Calculated properties

At the r²SCAN, from the optical spectrum level, LaSc$_2$S$_4$ in #63 shows a plasma energy of the free electrons of 2.33 eV.
At the r²SCAN level, the (0001) facet of Zn$_3$Al$_2$ in #166 shows a surface energy of 0.81 J/m².
At the HSE06 level, AgHg$_2$GaS$_4$ in #121 shows a calculated band gap of 1.22 eV.
According to r²SCAN, Cr3Rh7 in Amm2 (remark: the magnetic order is undecided) has a largest atomic moment of 2.59 μB, a magnetisation of 0.11 T, a size of the spin polarisation at Fermi level of 2 % and a lead of parallel spins over the best other order of -80 meV per magnetic atom.
At the r²SCAN level, the (105) facet of Sr$_4$Zn in #139 shows a work function of 2.71 eV.
At the HSE06, without spin-orbit coupling level, Dy3GaS6 in Cmc21 (remark: 4f levels left out) shows a calculated band gap in the photodiode of 3.01 eV.
According to r²SCAN, MgGaO(BO$_3$) in #62 has a formation energy of -2.58 eV per atom.
According to r²SCAN, Sc$_4$SbTe$_3$ in #194 has a net magnetic moment of 0.00 μB per atom.